Calculated properties

DFT-r2SCAN predicts that tetragonal diplatinum silicide in I4/mmm (under uniaxial tension along [110], all other stress components relaxed) (remark: past the peak, where the crystal may have given way) has a length of the most stretched Pt–Pt bond at 2.5% tensile strain of 2.858 Å.